## interstitial O near the interface of monoclinic HfO2(001) on amorphous SiO2, 0.3 Å into the monoclinic HfO2 from interface 2, bonded to 2 Si at charge +2, bonded to 2 Si at charge -2
DFT-HSE06 results
remark: one site in one model; the defect moves or rebonds away from this site; its depth differs with its charge; this method missed its lab check
trap energy above the monoclinic HfO2 valence band, +2/+1 transition: 1.09 eV
EC(m-HfO2) − E(+2/+1): 4.59 eV
thermodynamic charge-state transition energy (+2/+1) measured from the valence band top of amorphous SiO2: 1.70 eV
EC − Et (+2/+1, a-SiO2): 5.77 eV
trap energy above the monoclinic HfO2 valence band, +1/0 transition: 1.47 eV
EC(m-HfO2) − E(+1/0): 4.21 eV